## hydroxylated m-HfO2(-111) with 2.3 terminal and 2.3 bridging OH groups per nm², reaction O-H* + (O)2Hf(NMe2)2* → (O)3Hf(NMe2)* + HNMe2 (later ligand exchange; following O-H* + Hf(NMe2)4 → O-Hf(NMe2)3* + HNMe2 and then O-H* + O-Hf(NMe2)3* → (O)2Hf(NMe2)2* + HNMe2; the grafted Hf is bonded to four O of the surface), 1.31 nm² cell
r2SCAN+rVV10 results
ZPE correction to the activation barrier, measured from the start of the path: -0.10 eV

## intermediate in the aqueous cleavage of the Si-O bond of Si(OH)2-O in the ring Si(OH)2O(Si(OH)2O)3 (a cluster model of SiO2) by OH⁻, 3 further explicit waters, etchant at 1 mol/L, associative path; at this point: adduct
B3LYP-D4/C-PCM results
Si–O distance to the leaving group: 1.674 Å

## TiN(001)/a-Al2O3/TiN(001) (+5.2 O/nm²), Al atom (bonded to 4 O at 1.73 to 1.79 Å; 5.0 Å into the amorphous Al2O3 from the electrode's outer plane) in a stack
PBEsol ΔSCF on r2SCAN geometries results
remark: atoms' shifts narrowly missed their lab check; one small model of the interface; the stack has a lower, rebuilt form; the shift's zero is unsure by a few tenths of an eV; the frozen core made Al's shifts 12% off in test molecules
Al 2p peak shift toward higher binding energy from the average position in a-Al2O3 at 3 to 5.5 Å from the metal surface: 0.59 eV
initial-state shift of the aluminum 2p binding energy from its average in the amorphous Al2O3 at distances of 3 to 5.5 Å from the metal: 0.42 eV
core-hole screening contribution to the Al 2p shift with respect to the average line in the amorphous Al2O3 between 3 and 5.5 Å from the metal: 0.17 eV

## In-Zn-O in the amorphous phase (In:Zn at. ratio 5:1), O atom (bonded to 2 In and 2 Zn; 3.30 Å from the defect) at an O vacancy holding one H (charge +1; as H on metal; the missing O was bonded to 4 In and 1 Zn; nearest metals Zn at 1.9 Å, In at 2.4 Å, In at 2.6 Å, In at 2.8 Å and In at 2.8 Å)
HSE06 on r2SCAN geometries results
remark: such values missed their lab check; a learned potential made the glass
electric quadrupole coupling constant C_Q of the O-17 nucleus: -2.26 MHz